InBiS (space group C2/m) was studied in r2SCAN+rVV10 (remark: with a line 86% as strong at 215 cm⁻¹), where its wavenumber of the most intense infrared absorption band equals 223 cm^-1.